Simulation summary

## Ge6MoZr2(001) (C222, #21), thickness t = 20.6 Å
HSE results
remark: doubtful
mean density of states in a window of roughly ±0.2 eV centred on EF: 0.322 states/eV per atom